Simulation summary

When CsBrF₂ in Pnnm is calculated with r²SCAN, the frequency of the lowest Γ-point optical mode (negative values denote imaginary frequencies) is 25.14 cm-1, the average high-frequency dielectric constant is 2.275 and the directionally averaged long-wavelength refractive index is 1.508.